{"compound": "pristine Ru(0001)", "system": "C atom (in C2H5; bonded to 3 H and C; one of 2 alike) of the adsorbed product of the step ZnEt* → Zn* + Et* (earlier: ZnEt2 dissociates at its bond to Et), coverage 0.99 per nm²", "method": "r2SCAN+rVV10", "remark": "the product may have lower forms", "shortest bond length C-H [Å]": 1.09, "longest bond length C-H [Å]": 1.10, "bond length C-C [Å]": 1.54, "height above the adsorbate-free surface's top heavy atom [Å]": 3.0}
{"compound": "*Rh(CH₂CHCH₂)(CO)₂ + *H → *Rh(CO)₂ + *CH₃CHCH₂ on Rh(211)", "method": "harmonic transition-state theory on rev-vdW-DF2", "remark": "this method missed its lab check on barriers; the saddle is only one stage's, and another may be higher; DFT didn't follow the whole path", "log10 of the forward rate constant in s⁻¹ (200 °C, per site at unit coverages)": 2.5, "log10 of the forward rate constant in s⁻¹ (300 °C, per site at unit coverages)": 4.3, "log10 of the forward rate constant in s⁻¹ (400 °C, per site at unit coverages)": 5.6, "log10 of the backward rate constant in s⁻¹ (300 °C, per site at unit coverages)": 5.5}
{"compound": "Mg_i in amorphous LaAlO₃", "system": "Fermi level at mid-gap", "method": "PBEsol on r2SCAN geometries", "remark": "not checked against measurements; a learned potential made the glass", "most stable charge state [e]": 2}
{"compound": "InGaZnO₄", "space_group": "P2/m", "system": "H at an interstitial site paired with a missing In atom, Ga and Zn ordered in rows, charge -2, Cs symmetry, local vibrational mode: the 3rd highest of 3, a bend or wag of H across its bond to O", "method": "r²SCAN", "isotope shift of the harmonic wavenumber (¹⁸O in place of ¹⁶O at an O 0.98 Å from the defect's H) [cm-1]": -3.3}